First-principles data

gaseous As(OSiMe3)3
functional: PBE0-D3(BJ)
shortest As–O bond distance between the central atom and a ligand: 1.750 angstrom
longest arsenic-oxygen distance from centre to ligand: 1.775 angstrom
intrinsic atomic orbital (IAO) charge of the central As atom: 1.28 e
atoms-in-molecules (AIM) charge of the central As atom: 1.86 e